DFT results

When C2H7GdO8S in P-1 is calculated with r2SCAN+rVV10, the computed least direct gap is 4.80 eV.
When Si clathrate VIII is calculated with r2SCAN shifted to the HSE06 gap, the refractive index at long wavelengths is 3.24, the electronic permittivity is 10.5, the refractive index at 589 nm is 3.73, the onset of direct absorption at 1 per μm is 2.06 eV, the computed onset above band gap is 0.14 eV and the onset of direct absorption at 10 per μm is 2.80 eV. As measured, Si (Fd-3m) has a refractive index of 3.5 (typical value). As measured, Si (phase not stated) has an electronic permittivity of 12 (optical dielectric constant).